Calculated properties

With DFT (r2SCAN), we obtain for W9Tl2Si16 (space group C2) (middle pair) (remark: doubtful) an energy of the pair relative to the two isolated defects of -0.495 eV. Calculations on hafnium indium carbide (11-20) (space group R3m) (t_film = 8.2 Å) with DFT (r2SCAN) yield a work function Φ of 3.36 eV. Calculations on the point defect Zn_Al in ordered In0.25Ga0.5Al0.25P (space group I-4) (on 1 of 5 sublattice sites) with hybrid DFT (HSE06) (remark: doubtful: it includes the strain energy of another functional's geometry) yield a ΔE_sub of 1.87 eV. With MACE-MPA-0 (machine-learned potential), we obtain for Al4PAsSb2 (space group Cm) a volume of 25.5 Å^3/atom. With DFT (r2SCAN), we obtain for the point defect As_Ni in ε-FeSi-type nickel monosilicide (on 1 of 16 sublattice sites) an a of 4.544 Å, a mean distance between the dopant and its 7 nearest neighbours of 2.558 Å and a relative change in volume per atom of 4.559 %. With SOGGA, we obtain for W2PdPt5 (space group C222) a theoretical bandgap of 0.00 eV. Calculations on CoRuCu16 (space group C2/m) with MACE-MPA-0 (machine-learned potential) yield a formation enthalpy of 0.10 eV/atom. With rev-vdW-DF2, we obtain for BiInTe3 (space group Cm) a volume of 33.1 Å^3/atom.